Computed values

Crystal, Symmetry, Theory, Theoretical least direct gap [eV]
GaAlSbAs, R3m, DFT-HSE06, 0.22